KCaAsO4 in Cmcm by r2SCAN -> nearest-neighbour bond length d(As–O) 1.67 Å, nearest-neighbour bond length d(Ca–O) 2.28 Å, nearest-neighbour bond length d(K–O) 2.59 Å